Simulation summary

Ce-doped polar orthorhombic HfO2 (Pca2₁) with Ce on 6.25% of cation sites (clamped to the polar phase's (111) plane at +2% biaxial strain, in its own lowest orientation, one quasi-random Hf30Ce2O64 cell) was studied in DFT (PBEsol) (remark: not checked against measurements), where its shortest edge of the pseudocubic cell equals 5.091 Å, its middle edge of the pseudocubic cell equals 5.105 Å and its longest edge of the pseudocubic cell equals 5.293 Å. Within vdW-DF2, EtI adsorbed on bare Mo(110) (coverage 0.89 per nm², intact) (remark: at best metastable, as a reacted form is lower in r2SCAN+rVV10) is found to have a shortest bond from adsorbate I to surface Mo of 2.96 Å. Within PBE0-D3(BJ)//ωB97X-D3(BJ), the gas-phase dissociative ionization e⁻ + MoMeF5 → MoF5⁺ + CH3 + 2 e⁻ (remark: not checked against measurements) is found to have a thermochemical threshold energy at 0 K of 11.09 eV. Within HSE06-D3//r2SCAN+rVV10, F2 on β-Si3N4(0001) with 6.0 F and 6.0 NH per nm² (coverage 0.67 per nm², intact) (remark: not checked against measurements; at best metastable, as a reacted form is lower in r2SCAN+rVV10) is found to have an adsorption energy (negative if bound) of -0.09 eV. The ligand transfer O* + CCl4 → O-CCl3* + Cl*, which hands Cl to a top Mo atom (originally bonded to 6 O) on bare α-MoO3(010) (1.29 nm² cell) was studied in r2SCAN+rVV10 (remark: the slab may be too thin), where its length of the new Cl-Mo bond in the product equals 2.31 Å and its length of the new C-O bond in the product equals 1.37 Å. A surface W atom (bonded to 10 W, and to Cl of the adsorbate; level with the adsorbate-free surface's top heavy atom; one of 8 alike) beside the adsorbed product of the step MoCl4* → MoCl3* + Cl* (earlier: MoCl5 dissociates at its bond to Cl) on bare W(110) slab (coverage 0.88 per nm²) was studied in r2SCAN+rVV10 (remark: the product may have lower forms), where its shortest bond length W-W equals 2.66 Å, its longest bond length W-W equals 3.23 Å and its bond length W-Cl (to the adsorbate) equals 2.57 Å. Palladium at an interstitial site (Pd_i) in hafnium oxide (HfO2) (Pca2_1, #29) (in the lowest form on its migration path) was studied in HSE06 hybrid DFT (remark: not checked against measurements), where its lowest principal value of the elastic dipole (positive if it expands the crystal) (charge 0) equals 12.6 eV, its middle principal value of the elastic dipole (positive if it expands the crystal) (charge 0) equals 21.3 eV and its highest principal value of the elastic dipole (positive if it expands the crystal) (charge 0) equals 30.4 eV. Within ωB97M-V/C-PCM//B3LYP-D4, the aq. reaction producing CH3COOH + Ge(OH)4 from CH3C(O)OOH + GeH(OH)3 (undissociated molecules at 1 mol/L in pure water, no explicit solvent) (remark: checked against only a few measurements) is found to have a Gibbs energy of reaction at 25 °C of -372.0 kJ/mol. Within HSE06 hybrid DFT, a fluorine-on-carbon substitution next to oxygen at an interstitial site (F_C–O_i) in 4H-silicon carbide (4H polytype, charge 0, spin 1/2, on the quasi-cubic site of C, about Cs symmetry, nucleus: F with 2 Si at 1.77 Å, part of the defect, 1.77 Å from the atom with the most spin) (remark: probably depends on the cell's size; in a test radical the isotropic part was over 25% off the all-electron value) is found to have a principal ¹⁹F hyperfine value (smallest in size) of 543 MHz, a principal ¹⁹F hyperfine value (middle in size) of 564 MHz, a principal ¹⁹F hyperfine value (largest in size) of 586 MHz and a core-polarization part of the isotropic ¹⁹F hyperfine coupling of 12.6 MHz. the reaction Al(C2H5)(Cp)* → Al(C2H5)* + (Cp)* on Al/Rh-terminated RhAl(110) was studied in harmonic transition-state theory on RPBE//rev-vdW-DF2, where its log10 of the forward rate constant in s⁻¹ (200 °C) equals 11.4, its log10 of the forward rate constant in s⁻¹ (300 °C) equals 11.8, its log10 of the forward rate constant in s⁻¹ (400 °C) equals 12.1 and its log10 of the backward rate constant in s⁻¹ (300 °C, per site at unit coverages) equals 8.9. Gd-substituted wurtzite Al0.75Sc0.25N (4.17% cation-site substitution) (stress-free, one quasi-random Al34Sc12Gd2N48 cell) was studied in HSE06 hybrid DFT (remark: not checked against measurements), where its lattice constant a equals 3.252 Å and its lattice constant c equals 5.032 Å. Within PBEsol (partly with r2SCAN force constants) + T-matrix and Boltzmann transport, gallium vacancies in gallium nitride (GaN) (charge -3, no free-carrier scattering, averaged over directions) (remark: the same calculation in r2SCAN missed its lab check on dopants that give free carriers; the defect's scattering is probably a little low; a lower structure may have been missed; this charge state may not be the stable one) is found to have a threshold defect concentration (lowering the lattice thermal conductivity at 300 K by 10%) of 3.8e+18 cm⁻³ and a threshold defect concentration (lowering the lattice thermal conductivity at 300 K by 50%) of 5e+19 cm⁻³. The initial uptake of HfCl4 with no inhibitor on pristine Cu(111) against AlN(0001) whose top-layer Al atoms carry NH2 (75%) or NH3 (25%) (precursor at 10 Pa) was studied in transition-state theory on r2SCAN+rVV10 (no better than guessing on published processes) (remark: this method missed its lab check on sticking probabilities; first steps on ideal surfaces, not a film's selectivity; the limits are for a further step that takes 1 s or no time; this approach missed its lab check on selectivity), where its lower limit of log10 of the uptake rate on Cu(111) over that on AlN (150 °C) equals -3.0, its lower limit of log10 of the uptake rate on Cu(111) over that on AlN (250 °C) equals -5.5, its lower limit of log10 of the uptake rate on Cu(111) over that on AlN (350 °C) equals -7.0, its upper limit of log10 of the uptake rate on Cu(111) over that on AlN (150 °C) equals 0.0, its upper limit of log10 of the uptake rate on Cu(111) over that on AlN (250 °C) equals 0.0 and its upper limit of log10 of the uptake rate on Cu(111) over that on AlN (350 °C) equals 0.2. an interstitial O2 molecule in amorphous In-Ga-Zn oxide (In:Ga:Zn = 2:1:3) (at a site beside a void where it rests at charge 0 as a triplet O2 molecule, with O bonded to Zn at 2.15 Å, and O bonded to no metal) was studied in HSE06 (relaxed in HSE06) (remark: a learned potential made the glass; not checked against measurements, and a related check on crystals missed; one site in one model), where its transition level below conduction band (0/-2) equals 0.37 eV, its transition level below conduction band (0/-1) equals 0.71 eV and its transition level below conduction band (-1/-2) equals 0.03 eV. An O atom (bonded to 3 In and 1 Zn; 3.24 Å from the defect) at an O vacancy holding one H (charge +1; as H on metal; the missing O was bonded to 3 In and 1 Zn; nearest metals Zn at 1.8 Å, In at 2.1 Å, In at 2.3 Å, In at 2.6 Å and In at 3.4 Å) in amorphous indium-zinc oxide (2:1 In:Zn) was studied in r2SCAN meta-GGA (remark: not checked against measurements; a learned potential made the glass; without the cell's charged background, about 0.2 eV higher per unit of positive charge; with the core hole its sign may differ), where its initial-state O 1s binding-energy shift (relative to its element's mean in the defect-free film) equals 0.14 eV and its initial-state O 1s binding-energy shift (relative to the same atom without the defect) equals 0.14 eV. Within B3LYP-D4/C-PCM with no outer waters, the aqueous [MoO3(C2H3O2)]⁻ ion (tetrahedral, singlet, ligand bound by 1 carboxyl O; ligand, in any protonation state: acetate) is found to have a zero-point energy of 154.7 kJ/mol and a coordination number of Mo of 4. Within r2SCAN molecular dynamics, one impact of a neutral 6.8 eV Xe atom on adsorbate-free Pt(111) (incident at 30° from the normal, on a line that passes 1.73 Å from Pt at the top and 1.21 Å from Pt at the top, slab at 0 K) (remark: not checked against measurements; one trajectory, not a mean) is found to have a number of the slab's bonds left broken of 0.00. Within r2SCAN meta-GGA, a Ga atom (bonded to 4 O at 1.83 to 1.93 Å) in amorphous InGaZnO4 with a low mass density of 5.53 g cm⁻³ (defect-free, quenched sample 4) (remark: such values missed their lab check; a learned potential made the glass) is found to have a quadrupole coupling C_Q of ⁷¹Ga of 20.5 MHz and a field-gradient asymmetry η of 0.36. A selenium-on-silicon substitution (Se_Si) in zincblende SiGe (an ordered alloy, charge 0, atom: Ge with 3 Si at 2.38 Å and 1 Se at 2.58 Å, 2.6 Å from the defect) was studied in HSE06 ΔSCF on r2SCAN geometries (remark: such values missed their lab check; one k-point can split like atoms by about 0.3 eV), where its core-level Ge 2p binding-energy shift (relative to the perfect crystal) equals 0.00 eV. Within r2SCAN+rVV10, polar orthorhombic (Pca21) Hf0.5Zr0.5O2 ((001) film at -1% biaxial strain, one quasi-random Hf16Zr16O64 cell, single domain, axis 1 the long one and 3 along the polarization as counted from fluorite) is found to have a clamped-ion piezoelectric constant e33 of 0.66 C/m², an internal-strain part of the piezoelectric constant e33 of -1.88 C/m² and a clamped-ion elastic constant C33 of 447 GPa. the reaction CHOH(a) → COH(a) + H(a) on PtSi(011), Si termination, b < a < c axis convention was studied in harmonic transition-state theory on r2SCAN+rVV10//rev-vdW-DF2 (remark: the same calculation in rev-vdW-DF2 missed its lab check on barriers; the surface itself rearranges), where its log10 of the backward rate constant in s⁻¹ (300 °C, per site at unit coverages) equals 2.0. Within transition-state theory on optB88-vdW//r2SCAN+rVV10, bis(ethylcyclopentadienyl)ruthenium adsorbed on a full inhibitor layer of HCOOH (bound by HCOOH + OH* → CHO2* + H2O; 1.4 per nm²), less one molecule per cell, on methyl-functionalized amorphous SiO2 (model of SiOCH) with 2.8 Si-CH3/nm² and 1.4 OH/nm² (1.45 nm² cell, gas at 10 Pa) (remark: not checked against measurements; one patch of a glass that a learned potential made; the slab may have a lower form; with estimated vibrations) is found to have a log10 of the equilibrium fractional coverage by the intact molecule, ignoring reactions (250 °C) of -6.7. gaseous BH2(NEtMe) (name: (ethylmethylamino)borane) was studied in ωB97M-V//ωB97X-D3(BJ) (remark: not checked against measurements), where its adiabatic ionization energy equals 9.02 eV. An N atom (bonded to H and 2 C) of gaseous pyrrole (isolated molecule) was studied in r2SCAN+rVV10, where its bond length N-H equals 1.00 Å and its bond length N-C equals 1.37 Å. A nickel-on-boron substitution (Ni_B) in h-boron nitride (P6_3/mmc, #194) (with the pure elements as reservoirs) was studied in HSE06 hybrid DFT (remark: a hybrid suits this metal reservoir poorly; not checked against measurements), where its formation energy with Fermi level in mid gap equals 6.33 eV, its most stable charge with Fermi level in mid gap equals -1 e, its formation energy with Fermi level at valence band top (charge +1) equals 6.03 eV, its formation energy with Fermi level at valence band top (charge 0) equals 6.60 eV, its formation energy with Fermi level at valence band top (charge -1) equals 9.09 eV and its formation energy with Fermi level at valence band top (charge -2) equals 14.55 eV. Within r2SCAN+rVV10, Al-doped ferroelectric orthorhombic ZrO2 (Pca2_1, 12.5% of cation sites) with charge-compensating vacancies on 3.12% of the O sites and the dopants successively filling adjacent cation planes perpendicular to the a axis (stress-free, Zr28Al4O62 cell) (remark: the polar phase is strongly distorted) is found to have an effective coordination number of Al of 5.1, a mean bond length of Al of 1.897 Å, an effective coordination number of Zr of 6.4, a mean bond length of Zr of 2.131 Å, an effective coordination number of O of 3.2 and a mean bond length of O of 2.098 Å. Within scalar-relativistic r2SCAN, an isolated pair of neutral F and Mo atoms (lowest electronic state found, the interaction energy over the bare nuclei's repulsion) (remark: not checked against measurements) is found to have a screening function (1.1 Å apart) of 0.00548, a screening function (1.2 Å apart) of 0.00334, a screening function (1.3 Å apart) of 0.00183, a screening function (1.4 Å apart) of 0.000600, a screening function (1.5 Å apart) of -0.000314 and a screening function (1.6 Å apart) of -0.000935. Within HSE06-D3(BJ)//r2SCAN+rVV10, the reaction HfCl2* + 2 F* → Hf vacancy + HfF2Cl2(g) at a top Hf atom (originally bonded to 6 F) on amorphous HfOF2 (1.39 nm² cell) (remark: not checked against measurements; one site of one small amorphous model) is found to have a desorption energy of the etch product of 2.60 eV. Within HSE06 hybrid DFT, Zn-substituted wurtzite BeO (50% cation-site substitution) (stress-free, one quasi-random Be24Zn24O48 cell) (remark: not checked against measurements) is found to have a lattice constant a of 2.980 Å and a lattice constant c of 4.762 Å. Within binary-encounter-Bethe (BEB) theory on Hartree-Fock orbitals with an ωB97M-V threshold, gaseous Mo(NtBu)F2 (name: (tert-butylimido)difluoromolybdenum) (remark: not checked against measurements; Hartree-Fock's electronic state may differ from DFT's) is found to have an electron-impact ionization rate coefficient (Maxwellian electrons, kT = 2 eV) of 2.5e-16 m³/s, an electron-impact ionization rate coefficient (Maxwellian electrons, kT = 3 eV) of 2.2e-15 m³/s, an electron-impact ionization rate coefficient (Maxwellian electrons, kT = 5 eV) of 1.6e-14 m³/s and an electron-impact ionization rate coefficient (Maxwellian electrons, kT = 10 eV) of 9.8e-14 m³/s. the gas-phase dissociation CuCp(PF3) → Cu(PF3) + Cp was studied in r2SCAN-D4//ωB97X-D3(BJ) (remark: not checked against measurements), where its bond dissociation energy at 0 K equals 3.92 eV. Within ωB97M-V, the gas-phase reaction AlH2F → AlF + H2 (remark: the program warned about an electronic state) is found to have a magnitude of the transition state's imaginary frequency of 1780 cm-1, a shortest Al-H distance in the transition state (breaking bond) of 1.554 Å, a longest Al-H distance in the transition state (breaking bond) of 1.854 Å and a H-H distance in the transition state (forming bond) of 1.365 Å.